Calculated properties

Formula & Space group & Case & Functional & Net spin moment of the cell [μB] & Largest spin moment on one atom [μB] \\
\hline
In2Ge2O7 & Fd-3m & P substituting for O (2-fold site), 1 in 28 & DFT (r2SCAN) & 1 & 0.287 \\